DFT results

According to GGA-PBEsol, the band of the symmetric C-H stretch of CH3 bonded to C (2 modes per cell) at the reacting site before the step O-SiH2(NEt2)* + H2O → O-SiH2(OH)* + HNEt2 (earlier: SiH2(NEt2)2 binds at O-H and loses NEt2 as HNEt2) on amorphous InGaZnO4 with 6.9 OH per nm² (1.2 nm² cell) (remark: not checked against measurements; one small patch, and a learned potential made the glass; rough, from few k-points) has an in-plane infrared intensity Ix + Iy per cell of 20 km/mol.
At the r²SCAN+rVV10 level, the band of the bend of OH bonded to Si (mixed with the Si-O stretch of OH bonded to Si; motion of the slab's own bonds; one mode per cell) at the reacting site before the step O-SiMe3* + SiH(NMe2)3 → O-SiH(NMe2)2* + SiMe3(NMe2) (earlier: SiMe3(NMe2) binds at O-H and loses NMe2 as HNMe2) on (101)-oriented alpha-cristobalite SiO2 with 4.9 Q3 Si-OH surface sites per nm² (simulation cell of 1.6 nm²) (remark: not checked against measurements) shows an infrared intensity I⊥ (per cell, field perpendicular to the surface plane) of 1.2 km/mol.